Simulation summary

[r2SCAN] Pd8GeTe2 in C2/m: states at the Fermi level per eV per atom of its element (Pd 4d) = 0.27, states at the Fermi level per eV per atom of its element (Ge 4s) = 0.072, states at the Fermi level per eV per atom of its element (Ge 4p) = 0.30, states at the Fermi level per eV per atom of its element (Te 5s) = 0.051, states at the Fermi level per eV per atom of its element (Te 5p) = 0.49
[HSE06] KRhTeO₆ in No. 149: calculated band gap = 1.68 eV
[r2SCAN shifted to the HSE06 gap] LaTiO₂N in No. 74: refractive index at 589 nm (along a) = 2.84, refractive index at 589 nm (along b) = 3.71, refractive index at 589 nm (along c) = 2.98
[r2SCAN+U] CsCr(PO₄)₂ in No. 12: mean Bader basin volume (Cs) = 36.2 Å³, mean Bader basin volume (Cr) = 6.4 Å³, mean Bader basin volume (P) = 2.9 Å³, mean Bader basin volume (O) = 15.5 Å³
[r2SCAN] La₂Ir₂Al in No. 15: volume = 22.4 Å³/atom
[r2SCAN] Bi₁₁O₁₆(PO₄) in No. 1: energy above hull = 65 meV/atom, cohesive energy = 4.02 eV/atom, density = 8.13 g/cm³, formation energy with spin-orbit coupling = -1.204 eV/atom
[r2SCAN] Na₄Dy₃PuS₈ in No. 166: formation energy = -2.09 eV/atom
[r2SCAN+U+rVV10] AgVI₃ in No. 148: field gradient Vzz (Ag) = 14.1 ×10²¹ V/m², field gradient's asymmetry (Ag) = 0.00, field gradient Vzz (V) = 0.165 ×10²¹ V/m², field gradient's asymmetry (V) = 0.00, quadrupole coupling size (V) = 0.208 MHz, highest NQR line (V) = 0.044 MHz